| Crystal | System | Theory | Remark | Result |
|---|---|---|---|---|
| substitutional B on the Si site at the type-A NiSi2/Si(111) interface | 1.95×10¹⁴/cm² | r2SCAN meta-GGA | a lone dopant may differ; an idealized interface; this method failed its lab check | substitutional impurity energy in the bulk of the silicon, referenced to the principal interfacial site 0.25 eV; energy at the substitutional site in the sixth Si atomic layer relative to the main interface site 0.20 eV; energy at the substitutional site in the third Si atomic layer relative to the main interface site 0.14 eV; dopant energy on the Si lattice site in the second Si atomic layer from the interface, relative to the primary interface site 0.00 eV; energy on the substitutional site in the first atomic layer of Si relative to the main interface site 0.01 eV; E(Si site, 1st atomic layer of NiSi2) − E(main interface site) 0.65 eV |
| W–GaP(110) interface | - | r2SCAN meta-GGA | - | specific interface energy γ_i 1.73 J/m^2 |
| RbErS2(10-14)/PbSe(110) heterojunction | - | r²SCAN+rVV10 with HSE06 band edges | 4f levels left out | E_v(RbErS2) - E_v(PbSe) -1.23 eV |
| ZnGeAs2(100)/InGaP2(001) [zincblende (100)] heterojunction, coincidence cell 3 | - | HSE06 hybrid DFT | not checked against measurements | E_v(ZnGeAs2) - E_v(InGaP2) 0.45 eV; E_c(ZnGeAs2) - E_c(InGaP2) -0.30 eV |
| LaMg2(100)/NaF(100) stack | - | r²SCAN+rVV10 with HSE06 band edges | this method failed a lab check: a barrier's change between two metals on one substrate | n-type barrier height 1.88 eV; p-type barrier height 6.96 eV |
| AlSb0.6875As0.3125/Al0.875In0.125As, strained to InP (001) | - | HSE06 with spin–orbit coupling | - | E_c(Al0.875In0.125As) - E_c(AlSb0.6875As0.3125) -0.204 eV; E_v(AlSb0.6875As0.3125) - E_v(Al0.875In0.125As) 0.559 eV; computed E_g(AlSb0.6875As0.3125) 1.324 eV; computed E_g(Al0.875In0.125As) 1.679 eV |
| Pb2ZrTiO6(110) [perovskite (100)] covered by CuS2(100) | - | r²SCAN+rVV10 | this method failed a lab check: work of separation | ideal work of separation (W_sep) 0.70 J/m^2 |
| CuAu(101)/La2SiO5(−101) interface | - | r²SCAN+rVV10 | - | interface distance d_int 2.06 angstrom |
| PtGe2(101) covered by WN(10-10) | - | r²SCAN+rVV10 | - | ideal work of separation (W_sep) 1.21 J/m^2; smallest cross-interface atomic separation 2.02 angstrom; contact potential V_c 0.54 eV |
| AuAl2–GaN(000-1) interface | - | r2SCAN meta-GGA | - | specific interface energy γ_i 0.99 J/m^2 |
| Y3Ge4(001) covered by LuIr2(100) | - | r²SCAN+rVV10 | - | ideal work of separation (W_sep) 3.26 J/m^2; smallest cross-interface atomic separation 2.44 angstrom; contact potential V_c 1.88 eV |
| largely disordered CrHf on amorphous ZrO2 with 4.5 O/nm² between them | - | r²SCAN with HSE06 band edges | a learned potential made the glass; doubtful | p-type barrier height 4.255 eV |
| AlN(10-10) covered by PdAs2(100) | - | r²SCAN+rVV10 | this method failed a lab check: work of separation | ideal work of separation (W_sep) 1.31 J/m^2 |
| PdTe(0001)/Mg2Sn(111) stack | - | r²SCAN+rVV10 with HSE06 band edges | this method failed a lab check: a barrier's change between two metals on one substrate | n-type barrier height -0.09 eV; p-type barrier height 0.13 eV |
| Pt/HfSiO4 stack | - | r2SCAN meta-GGA | a learned potential made the glass; this method failed a lab check: effective work function on HfO₂ | EWF 5.319 eV |
| B(01-12) covered by MoSi2(001) | - | r²SCAN+rVV10 | - | smallest cross-interface atomic separation 1.91 angstrom; interface dipole -0.32 eV |